DFT results

compound	symmetry	system	method	remark	result
CdSiP2	I-42d	Mg substituting for Cd, 1 in 8	r²SCAN	-	unit-cell edge length a 5.699 Å; c 10.44 Å; average bond length at the dopant site (4 nearest neighbors) 2.537 Å; ΔV/V (per-atom volumes) -0.227 %
Rb3LuF6	C2/m	(010) surface, 6.6 Å film	HISS	-	computed VBM–CBM gap 7.9 eV
CrFePd2Pt4	P4/mmm	-	r²SCAN	-	density of electronic states g(E) within roughly 0.4 eV on either side of the Fermi level 0.907 states/eV per atom; near-E_F spin polarization 22.48 %; maximum spin magnetic moment on a single atom 3.530 Bohr magnetons; mixing energy relative to CrFePt6 and CrFePd6 in the P4/mmm structure -14.99 meV/atom
ZrVSb	I4/mmm	-	PET-OMAD-S (machine-learned potential)	without LO-TO splitting	highest Γ-point phonon frequency 276 cm-1